First-principles data

PBEsol predicts that the band of the symmetric C-H stretch of CH3 bonded to O (2 modes per cell) at the reacting site after the step Si-H* + Si(nPr)(OMe)3 → Si-Si(nPr)(OMe)2* + MeOH on H–Si(100)(2×1) with one Si–H bond per dimer atom (simulation cell of 1.2 nm²) (remark: not checked against measurements; the product may have lower forms) has an I_IR per cell (E ⊥ surface) of 33 km/mol. PBEsol gives the band of the O-H stretch of OH bonded to Si (one mode per cell) at the reacting site after the step O-H* + (O)2HfCl2* → (O)3HfCl* + HCl (earlier: HfCl4 binds at O-H and loses Cl as HCl, then the grafted group loses Cl as HCl to another O-H) on a-SiO2 terminated by OH at an areal density of 4.1 nm⁻² (simulation cell of 1.5 nm²) (remark: not checked against measurements; one small patch, and a learned potential made the glass; the product may have lower forms) an I_IR per cell (E ⊥ surface) of 42 km/mol. rev-vdW-DF2 gives the band of the bend of NH bonded to two Si (the lower in wavenumber of 2 such; one mode per cell) on amorphous Si3N4 with 4.3 F and 4.3 NH per nm² (simulation cell of 1.2 nm²) (remark: not checked against measurements; one small patch, and a learned potential made the glass) an I_IR per cell (E ⊥ surface) of 0.7 km/mol.